First-principles data

formula; case; functional; remark; fourth-lowest split CBM level, shift on doping [eV]; relative spectral weight of the fourth-lowest level of the split CB edge [%]
Pb-doped 4H-SiC (P6₃mc, 3.0×10²¹ cm⁻³, 6.25% of Si sites substituted); uncharged dopants in a regular array, each on a hexagonal site next to 4 carbon atoms, r2SCAN lattice as before doping, 3m symmetry at the dopant, SOC ignored; HSE06 on r2SCAN geometries; "not checked against measurements; another form is close in energy, and other methods may prefer it"; 0.486; 10